- Zr$_5$PtZn$_4$ (#123): r²SCAN (remark: metallic, and in good metals electrons carry most of the heat) Pugh's ductility index (B/G) 3.41, longitudinal sound velocity 4.57 km s⁻¹, sound velocity v$_T$ (shear mode) 2.10 km s⁻¹, average sound velocity 2.36 km s⁻¹, θ$_D$ 267 K, amorphous limit of the lattice thermal conductivity 0.70 W/m·K
- LaGaSe$_3$ (#12): r²SCAN+rVV10 Pugh's ductility index (B/G) 2.11, longitudinal sound velocity 3.98 km s⁻¹, sound velocity v$_T$ (shear mode) 2.15 km s⁻¹, average sound velocity 2.40 km s⁻¹, θ$_D$ 240 K, amorphous limit of the lattice thermal conductivity 0.52 W/m·K
- KAuO$_2$ (potassium aurate(III)) (#47): r²SCAN Pugh's ductility index (B/G) 2.25, longitudinal sound velocity 3.59 km s⁻¹, sound velocity v$_T$ (shear mode) 1.90 km s⁻¹, average sound velocity 2.12 km s⁻¹, θ$_D$ 251 K, amorphous limit of the lattice thermal conductivity 0.65 W/m·K
- Sr$_2$Pd$_3$In (#166): r²SCAN (remark: metallic, and in good metals electrons carry most of the heat) Pugh's ductility index (B/G) 2.67, longitudinal sound velocity 3.84 km s⁻¹, sound velocity v$_T$ (shear mode) 1.92 km s⁻¹, average sound velocity 2.15 km s⁻¹, θ$_D$ 229 K, amorphous limit of the lattice thermal conductivity 0.54 W/m·K
- LaYO$_2$(CN$_2$) (#156): r²SCAN Pugh's ductility index (B/G) 5.21, longitudinal sound velocity 5.58 km s⁻¹, sound velocity v$_T$ (shear mode) 2.18 km s⁻¹, average sound velocity 2.47 km s⁻¹, θ$_D$ 297 K, amorphous limit of the lattice thermal conductivity 0.90 W/m·K
- Zn$_2$AlCr$_3$S$_8$ (#166): r²SCAN Pugh's ductility index (B/G) 1.96, longitudinal sound velocity 6.51 km s⁻¹, sound velocity v$_T$ (shear mode) 3.58 km s⁻¹, average sound velocity 3.99 km s⁻¹, θ$_D$ 455 K, amorphous limit of the lattice thermal conductivity 1.1 W/m·K
- La$_3$Ni$_2$Ir$_7$ (#166): r²SCAN (remark: metallic, and in good metals electrons carry most of the heat) Pugh's ductility index (B/G) 3.10, longitudinal sound velocity 4.37 km s⁻¹, sound velocity v$_T$ (shear mode) 2.07 km s⁻¹, average sound velocity 2.33 km s⁻¹, θ$_D$ 267 K, amorphous limit of the lattice thermal conductivity 0.70 W/m·K
- NaSn(C2O4)F·H2O (P-1): r²SCAN+rVV10 Pugh's ductility index (B/G) 2.06, longitudinal sound velocity 3.55 km s⁻¹, sound velocity v$_T$ (shear mode) 1.93 km s⁻¹, average sound velocity 2.15 km s⁻¹, θ$_D$ 279 K, amorphous limit of the lattice thermal conductivity 0.78 W/m·K
- AgZnPO4 (P21/c): r²SCAN Pugh's ductility index (B/G) 3.93, longitudinal sound velocity 4.52 km s⁻¹, sound velocity v$_T$ (shear mode) 1.97 km s⁻¹, average sound velocity 2.23 km s⁻¹, θ$_D$ 275 K, amorphous limit of the lattice thermal conductivity 0.81 W/m·K
- Ag$_2$InSe$_3$ (#9): r²SCAN+rVV10 (remark: metallic, and in good metals electrons carry most of the heat) Pugh's ductility index (B/G) 7.10, longitudinal sound velocity 3.36 km s⁻¹, sound velocity v$_T$ (shear mode) 1.16 km s⁻¹, average sound velocity 1.31 km s⁻¹, θ$_D$ 131 K, amorphous limit of the lattice thermal conductivity 0.35 W/m·K
- LaScP$_2$ (#166): r²SCAN (remark: metallic, and in good metals electrons carry most of the heat) Pugh's ductility index (B/G) 1.62, longitudinal sound velocity 5.96 km s⁻¹, sound velocity v$_T$ (shear mode) 3.47 km s⁻¹, average sound velocity 3.85 km s⁻¹, θ$_D$ 403 K, amorphous limit of the lattice thermal conductivity 0.88 W/m·K
- Ba$_4$YFe$_3$O$_{12}$ (#2): r²SCAN+U Pugh's ductility index (B/G) 3.39, longitudinal sound velocity 5.09 km s⁻¹, sound velocity v$_T$ (shear mode) 2.34 km s⁻¹, average sound velocity 2.64 km s⁻¹, θ$_D$ 324 K, amorphous limit of the lattice thermal conductivity 0.93 W/m·K
- Rb$_4$Fe$_2$O$_5$ (#15): r²SCAN+U Pugh's ductility index (B/G) 2.48, longitudinal sound velocity 3.86 km s⁻¹, sound velocity v$_T$ (shear mode) 1.98 km s⁻¹, average sound velocity 2.22 km s⁻¹, θ$_D$ 243 K, amorphous limit of the lattice thermal conductivity 0.59 W/m·K
- CaLaPd$_4$Al$_2$ (#187): r²SCAN (remark: metallic, and in good metals electrons carry most of the heat) Pugh's ductility index (B/G) 2.56, longitudinal sound velocity 4.09 km s⁻¹, sound velocity v$_T$ (shear mode) 2.07 km s⁻¹, average sound velocity 2.32 km s⁻¹, θ$_D$ 254 K, amorphous limit of the lattice thermal conductivity 0.62 W/m·K
- MnRh$_2$Ga$_3$ (#123): r²SCAN (remark: metallic, and in good metals electrons carry most of the heat) Pugh's ductility index (B/G) 2.29, longitudinal sound velocity 5.01 km s⁻¹, sound velocity v$_T$ (shear mode) 2.63 km s⁻¹, average sound velocity 2.94 km s⁻¹, θ$_D$ 366 K, amorphous limit of the lattice thermal conductivity 1.0 W/m·K
- LaBiTe (#62): r²SCAN+rVV10 Pugh's ductility index (B/G) 1.68, longitudinal sound velocity 3.52 km s⁻¹, sound velocity v$_T$ (shear mode) 2.03 km s⁻¹, average sound velocity 2.25 km s⁻¹, θ$_D$ 209 K, amorphous limit of the lattice thermal conductivity 0.41 W/m·K
- Zr$_4$AlGeC$_2$ (#187): r²SCAN (remark: metallic, and in good metals electrons carry most of the heat) Pugh's ductility index (B/G) 1.45, longitudinal sound velocity 6.72 km s⁻¹, sound velocity v$_T$ (shear mode) 4.03 km s⁻¹, average sound velocity 4.45 km s⁻¹, θ$_D$ 516 K, amorphous limit of the lattice thermal conductivity 1.2 W/m·K
- GaTi8N4 (I4/m): r²SCAN (remark: metallic, and in good metals electrons carry most of the heat) Pugh's ductility index (B/G) 2.44, longitudinal sound velocity 7.34 km s⁻¹, sound velocity v$_T$ (shear mode) 3.78 km s⁻¹, average sound velocity 4.23 km s⁻¹, θ$_D$ 543 K, amorphous limit of the lattice thermal conductivity 1.5 W/m·K
- Zn3Ga8 (Pm-3m): r²SCAN (remark: metallic, and in good metals electrons carry most of the heat) Pugh's ductility index (B/G) 2.31, longitudinal sound velocity 4.04 km s⁻¹, sound velocity v$_T$ (shear mode) 2.12 km s⁻¹, average sound velocity 2.37 km s⁻¹, θ$_D$ 268 K, amorphous limit of the lattice thermal conductivity 0.67 W/m·K
- Sr$_2$Au$_2$AsP (#187): r²SCAN (remark: metallic, and in good metals electrons carry most of the heat) Pugh's ductility index (B/G) 1.72, longitudinal sound velocity 3.89 km s⁻¹, sound velocity v$_T$ (shear mode) 2.23 km s⁻¹, average sound velocity 2.48 km s⁻¹, θ$_D$ 256 K, amorphous limit of the lattice thermal conductivity 0.56 W/m·K
- Ca3Co(SeO3)4 (I41/a): r²SCAN+U Pugh's ductility index (B/G) 3.45, longitudinal sound velocity 4.51 km s⁻¹, sound velocity v$_T$ (shear mode) 2.06 km s⁻¹, average sound velocity 2.32 km s⁻¹, θ$_D$ 273 K, amorphous limit of the lattice thermal conductivity 0.75 W/m·K
- YFe$_2$SiP (#107): r²SCAN (remark: metallic, and in good metals electrons carry most of the heat) Pugh's ductility index (B/G) 1.36, longitudinal sound velocity 6.32 km s⁻¹, sound velocity v$_T$ (shear mode) 3.85 km s⁻¹, average sound velocity 4.25 km s⁻¹, θ$_D$ 516 K, amorphous limit of the lattice thermal conductivity 1.3 W/m·K
- C15H22O (P21): r²SCAN+rVV10 Pugh's ductility index (B/G) 2.57, longitudinal sound velocity 3.91 km s⁻¹, sound velocity v$_T$ (shear mode) 1.98 km s⁻¹, average sound velocity 2.22 km s⁻¹, θ$_D$ 330 K, amorphous limit of the lattice thermal conductivity 1.1 W/m·K
- HgC$_3$NH$_4$Cl$_2$ (#2): r²SCAN+rVV10 Pugh's ductility index (B/G) 2.26, longitudinal sound velocity 2.51 km s⁻¹, sound velocity v$_T$ (shear mode) 1.32 km s⁻¹, average sound velocity 1.48 km s⁻¹, θ$_D$ 185 K, amorphous limit of the lattice thermal conductivity 0.50 W/m·K
- Cu$_4$Zn$_3$ (#71): r²SCAN (remark: metallic, and in good metals electrons carry most of the heat) Pugh's ductility index (B/G) 3.42, longitudinal sound velocity 4.70 km s⁻¹, sound velocity v$_T$ (shear mode) 2.16 km s⁻¹, average sound velocity 2.43 km s⁻¹, θ$_D$ 313 K, amorphous limit of the lattice thermal conductivity 0.94 W/m·K
- La4Ir2Te (R-3m): r²SCAN+rVV10 (remark: metallic, and in good metals electrons carry most of the heat) Pugh's ductility index (B/G) 2.03, longitudinal sound velocity 2.98 km s⁻¹, sound velocity v$_T$ (shear mode) 1.62 km s⁻¹, average sound velocity 1.81 km s⁻¹, θ$_D$ 171 K, amorphous limit of the lattice thermal conductivity 0.35 W/m·K
- La$_4$MgTi$_3$O$_{12}$ (#2): r²SCAN+U Pugh's ductility index (B/G) 2.04, longitudinal sound velocity 6.61 km s⁻¹, sound velocity v$_T$ (shear mode) 3.60 km s⁻¹, average sound velocity 4.02 km s⁻¹, θ$_D$ 516 K, amorphous limit of the lattice thermal conductivity 1.4 W/m·K
- AgPd2Te2 (C2/m): r²SCAN (remark: metallic, and in good metals electrons carry most of the heat) Pugh's ductility index (B/G) 4.94, longitudinal sound velocity 2.73 km s⁻¹, sound velocity v$_T$ (shear mode) 1.09 km s⁻¹, average sound velocity 1.24 km s⁻¹, θ$_D$ 131 K, amorphous limit of the lattice thermal conductivity 0.35 W/m·K
- MgNi$_2$In$_2$ (#59): r²SCAN (remark: metallic, and in good metals electrons carry most of the heat) Pugh's ductility index (B/G) 2.21, longitudinal sound velocity 4.60 km s⁻¹, sound velocity v$_T$ (shear mode) 2.45 km s⁻¹, average sound velocity 2.73 km s⁻¹, θ$_D$ 315 K, amorphous limit of the lattice thermal conductivity 0.79 W/m·K
- Zr$_3$NiAl$_2$N (#227): r²SCAN (remark: metallic, and in good metals electrons carry most of the heat) Pugh's ductility index (B/G) 1.42, longitudinal sound velocity 7.17 km s⁻¹, sound velocity v$_T$ (shear mode) 4.32 km s⁻¹, average sound velocity 4.78 km s⁻¹, θ$_D$ 571 K, amorphous limit of the lattice thermal conductivity 1.4 W/m·K
- SrZrGeO$_5$ (#15): r²SCAN Pugh's ductility index (B/G) 2.30, longitudinal sound velocity 5.91 km s⁻¹, sound velocity v$_T$ (shear mode) 3.10 km s⁻¹, average sound velocity 3.47 km s⁻¹, θ$_D$ 427 K, amorphous limit of the lattice thermal conductivity 1.2 W/m·K
- Zn$_2$V$_3$O$_8$ (#12): r²SCAN+U Pugh's ductility index (B/G) 3.43, longitudinal sound velocity 6.68 km s⁻¹, sound velocity v$_T$ (shear mode) 3.06 km s⁻¹, average sound velocity 3.45 km s⁻¹, θ$_D$ 467 K, amorphous limit of the lattice thermal conductivity 1.5 W/m·K